First-principles data

We ran r²SCAN on monoclinic NiGe2 (C2/m) and found that its worst-axis ρ_0λ is 28.8 ×10⁻¹⁶ Ω m².

When monoclinic PtCu5 (Cm) is calculated with r²SCAN, the N(E_F) is 0.32 per eV per atom.